DFT results

We ran DFT (r2SCAN) on Fe9AlSi6 (space group C2/m, no. 12) (widely separated impurity pair) (remark: doubtful) and found that its net spin moment of the cell is 30.4 μB and its interaction energy of the pair (negative for attraction) is 0.041 eV.
When Pd_Mn in Heusler GaMnCo2 (space group Fm-3m, no. 225) (site fraction 1/8) is calculated with DFT (PBEsol) (remark: doubtful), the net spin moment of the cell is 31.29 μB.
We ran hybrid DFT (HSE06) on N_O (6-fold site) in IrMgNa2O4 (space group P2/m, no. 10) (doped with 6.25% nitrogen) and found that its net spin moment of the cell is 5 μB and its largest spin moment on one atom is 0.759 μB.
We ran BEEF-vdW on Zr_Y (6-fold site) in FeY7I12 (space group R-3, no. 148) (site fraction 1/14) and found that its net spin moment of the cell is 1 μB and its largest spin moment on one atom is 1.135 μB.
When Hf_Sc (site 1 of 2) in TiSc2O5 (space group Cmc2_1, no. 36) (site fraction 1/12) is calculated with r2SCAN+rVV10, the net spin moment of the cell is 1 μB and the largest spin moment on one atom is 0.477 μB.
We ran hybrid DFT (HSE06) on Sb_Ni (site 1 of 2) in Ni4SrO8 (space group R-3m, no. 166) (site fraction 1/8) and found that its net spin moment of the cell is 5 μB and its largest spin moment on one atom is 1.729 μB.
When Zn_Mg in Ce2MgSi2 (space group P4/mbm, no. 127) (site fraction 1/6) is calculated with DFT (r2SCAN), the net spin moment of the cell is 9.493 μB and the largest spin moment on one atom is 0.720 μB.
When O_F in lithium hexafluorotitanate (space group P-31m, no. 162) (doped with 16.7% oxygen) is calculated with DFT (r2SCAN), the net spin moment of the cell is 1 μB and the largest spin moment on one atom is 0.789 μB.
We ran DFT (r2SCAN) on Sn_Al in monoclinic aluminum orthoniobate (space group C2/m, no. 12) (site fraction 1/6) and found that its net spin moment of the cell is 1 μB and its largest spin moment on one atom is 0.345 μB.
When Mn substituting for Ni in wolframite-type NiMoO4 (space group P2/c) (1 in 4) is calculated with r2SCAN+rVV10 (remark: not the ground state), the net spin moment of the cell is 11 μB and the largest spin moment on one atom is 4.082 μB.
We ran AM05 on Au substituting for Zr in reidite (ZrSiO4) (space group I41/a) (25% Au) and found that its net spin moment of the cell is 1 μB and its largest spin moment on one atom is 0.376 μB.
We ran DFT (r2SCAN) on a neutral Zr vacancy (site 1 of 2) in ZrO2 (space group C2/m) (36-atom cell) and found that its net spin moment of the cell is 4 μB and its largest spin moment on one atom is 0.853 μB.
When Sb_Zn in HfZn2O4 (space group C2/m, no. 12) (site fraction 1/10) is calculated with DFT (r2SCAN), the net spin moment of the cell is 1 μB and the largest spin moment on one atom is 0.145 μB.
We ran r2SCAN+D3(BJ)-ATM on Na_Ca in monocalcium gallate (space group Fd-3m, no. 227) (site fraction 1/4) and found that its net spin moment of the cell is 1 μB and its largest spin moment on one atom is 0.210 μB.
When Al_Hg (site 3 of 3) in ordered Mg0.125Cd0.5Hg0.375S (space group P3m1, no. 156) (site fraction 1/9) is calculated with r2SCAN+D3(BJ) (remark: doubtful), the net spin moment of the cell is 0.333 μB and the largest spin moment on one atom is 0.027 μB.
When Zr_Sc in TaScMg2O6 (space group R3, no. 146) (site fraction 1/4) is calculated with mBEEF, the net spin moment of the cell is 0.999 μB and the largest spin moment on one atom is 0.208 μB.